Computed values

## rhombohedral InGaSe2 (indium gallium selenide) (space group R3m)
PBEsol+D3(BJ) results
energy of formation: -0.5 eV per atom

## CuZnO2 (space group R3m)
MACE-MPA-0 (machine-learned potential) results
energy of formation: -1.0 eV per atom

## rock-salt ZrO (space group Fm-3m)
PBEsol results
energy of formation: -2.5 eV per atom

## rhombohedral Bi2RuFeO6 (bismuth ruthenium iron oxide) (space group R3)
r²SCAN results
remark: doubtful: it includes the strain energy of another functional's geometry
energy of formation: -1.3 eV per atom

## PbTiBr6 (space group R3)
MS2 results
remark: doubtful: it includes the strain energy of another functional's geometry
energy of formation: -1.2 eV per atom

## trigonal Hf3O (hafnium oxide) (space group P312)
PBEsol results
energy of formation: -1.5 eV per atom

## tetragonal Pb2ZrHfO6 (lead zirconium hafnium oxide) (space group P4/mmm)
PBE results
energy of formation: -2.5 eV per atom

## rhombohedral CdZnSeTe (space group R3m)
PBE results
energy of formation: -0.4 eV per atom

## tetragonal OsIrGe (osmium iridium germanide) (space group P4/nmm)
PBEsol results
energy of formation: 0.3 eV per atom

## tetragonal Ba4Hf3VO12 (barium hafnium vanadium oxide) (space group P4/mmm)
PBE+U results
energy of formation: -3.6 eV per atom

## hexagonal lanthanum arsenide (LaAs) (space group P63/mmc), started as wurtzite
SevenNet-0 (machine-learned potential) results
energy of formation: -1.3 eV per atom
experiment: LaAs (NaCl structure, Fm-3m): formation enthalpy = -73 kcal/mol, or -1.58 eV/atom

## BiSbSe2Br2 (space group P21/m)
MACE-MPA-0 (machine-learned potential) results
remark: doubtful: it includes the strain energy of another functional's geometry
energy of formation: -0.6 eV per atom

## orthorhombic InAl2Sb3 (indium aluminum antimonide) (space group Imm2)
PBE+D3 results
remark: doubtful: it includes the strain energy of another functional's geometry
energy of formation: -0.1 eV per atom

## orthorhombic SnSi3O8 (space group Pmm2)
PBEsol results
remark: doubtful: it includes the strain energy of another functional's geometry
energy of formation: -2.4 eV per atom

## monoclinic WMoO6 (tungsten molybdenum oxide) (space group P21)
PBEsol results
energy of formation: -2.1 eV per atom

## trigonal GeBi2Sb2Se7 (space group P3m1)
rev-vdW-DF2 results
energy of formation: -0.3 eV per atom

## orthorhombic intermetallic Ru5Pt3 (space group Pmm2)
PET-OMAD-S (machine-learned potential) results
energy of formation: 0.1 eV per atom

## rhombohedral NiZrO3 (nickel zirconium oxide) (space group R-3)
PBEsol results
energy of formation: -2.3 eV per atom

## monoclinic intermetallic TaNbW2 (space group C2/m), C2/m order with 67% unlike pairs
PET-OMat-S (machine-learned potential) results
energy of formation: 0.0 eV per atom

## tetragonal CoNiSi4 (cobalt nickel silicide) (space group P4/mmm)
LAK results
energy of formation: -0.2 eV per atom

## monoclinic Ba3SrCrO6 (barium strontium chromium oxide) (space group C2/c)
PBE+U results
energy of formation: -2.8 eV per atom

## tetragonal Sn3C2Ge (space group I-4m2)
PBEsol results
energy of formation: 0.7 eV per atom

## Cr3Mn3Zn2C2 (space group P-4m2)
MACE-MPA-0 (machine-learned potential) results
energy of formation: 0.0 eV per atom

## hexagonal MoTaSe4 (molybdenum tantalum selenide) (space group P-6m2)
PBE+D3(BJ) results
energy of formation: -0.7 eV per atom